Computed values

With GGA-PBEsol, we obtain for trigonal Ga$_2$Ni$_3$Mn in P$\bar{3}$m1, No. 164 a transverse acoustic velocity v$_T$ in polycrystalline form of 2.421 km s⁻¹ and a Debye temperature derived from elastic moduli of 357.5 K.
With PET-OMat-S (machine-learned potential), we obtain for cubic IrPdW$_6$ in Pm$\bar{3}$, No. 200 a transverse acoustic velocity v$_T$ in polycrystalline form of 2.163 km s⁻¹ and a Debye temperature derived from elastic moduli of 288.5 K.
With EAM (force field), we obtain for orthorhombic Au$_7$PtTi in Imm2, No. 44 a transverse acoustic velocity v$_T$ in polycrystalline form of 1.221 km s⁻¹ and a Debye temperature derived from elastic moduli of 160.6 K.
Calculations on orthorhombic PdNi$_4$Fe$_3$ in Cmmm, No. 65 with PET-OMat-S (machine-learned potential) yield a transverse acoustic velocity v$_T$ in polycrystalline form of 2.965 km s⁻¹ and a Debye temperature derived from elastic moduli of 432.9 K.